formula; symmetry; method; calculated band gap [eV]
PbCdSiSe4; Fdd2; HSE06 hybrid DFT; 2.73